Simulation summary

1. BiY4Te2S (Imma): SevenNet-0 (machine-learned potential) (remark: doubtful: the cell and its end members may not have kept one structure) energy of mixing from Y4BiTe3 and Y4BiS3 in the Cmmm structure 74.10 meV/atom